Calculated properties

Crystal	Symmetry	Functional	Remark	Result
FeMn2Si(110) slab	#216	PET-MAD, on structures that it relaxed and DFT didn't	on (110), next to Fe and Mn	dissociation barrier of adsorbed N2 (MLIP, on MLIP-relaxed structures) 0.69 eV; energy of the N2 dissociation transition state, optimised and evaluated with a machine-learned interatomic potential -0.76 eV
NiHf4N2(130) slab	#63	PET-MAD, on structures that it relaxed and DFT didn't	on (130), next to Hf and Ni	dissociation barrier of adsorbed N2 (MLIP, on MLIP-relaxed structures) 0.88 eV; energy of the N2 dissociation transition state, optimised and evaluated with a machine-learned interatomic potential -1.99 eV; dissociative adsorption energy of N2 with fragments on neighboring sites, relaxed and evaluated with a machine-learned potential -5.37 eV